First-principles data

HSE06 with spin-orbit coupling where it matters, over all directions predicts that Ti<sub>3</sub>SnO<sub>8</sub> (space group P2, no. 3) has a mean electron mass of 1.43 m_e.